Computed values

1. CH2C(O)CCHC adsorbed on the Ir(100) surface: rev-vdW-DF2 closest C(ads)–Ir(surf) contact 1.95 Å, closest O(ads)–Ir(surf) contact 2.07 Å, longest intra-adsorbate C-C bond length 1.49 Å, internal C-H bond length of the adsorbate 1.09 Å, internal C-O bond length of the adsorbate 1.32 Å